DFT results

DFT-PBEsol predicts that ordered Sn0.5Si0.5O2 (Cmmm) has a volume of 10.0 Å³/atom. SCAN gives luzonite-type In0.25Ga0.75P a volume of 21.4 Å³/atom.